Computed values

Formula & Space group & System & Method & Remark & Surface energy [J m⁻²] \\
\hline
Li2CuGaAl2Ge6N12 & Pc & (110) surface & DFT-r2SCAN & may be polar & 1.96 \\
orthorhombic LiNaNb2Te4 (010) surface & Pnnm & - & r2SCAN+rVV10 & may be polar & 0.86 \\
cubic Nb3Ni2Si (210) surface & Fd-3m & non-spin-polarized & DFT-r2SCAN & - & 2.68 \\
Hf3Ti3Os8Sn2 & Pm-3m & (110) surface & r2SCAN+rVV10 & - & 2.85 \\
RbScO2 & P212121 & (011) surface & DFT-r2SCAN & - & 0.89 \\
monoclinic GeRhRuTe3 (010) surface & P21 & - & r2SCAN+rVV10 & - & 0.93 \\
triclinic AlFO4S (110) surface & P-1 & - & DFT-r2SCAN & - & 0.60 \\
tetragonal niobium(II) sulfide (001) surface & I41md & - & DFT-r2SCAN & - & 1.16 \\